First-principles data

r²SCAN run on Mg2Sn5Te8(01-15) surface [#164] finished: surface energy γ = 0.16 J m-2
r2SCAN+rVV10 (on a learned potential's structures, which DFT didn't relax again where its forces were small, with any size correction from that potential's own relaxations) run on SnV2I6 [#162] finished: I vacancy migration barrier along the lowest-energy path = 0.87 eV